## Sn2Cd3STe4 (space group R3m)
PET-OMAD-S (machine-learned potential) results
remark: without LO-TO splitting
top optical phonon: 223 cm-1

## Mg<sub>5</sub>CdPt<sub>4</sub>Au<sub>2</sub> (space group I4/mmm), at 5 gigapascals
r2SCAN meta-GGA results
lowest optical phonon at the zone centre (negative if imaginary): 66.39 cm⁻¹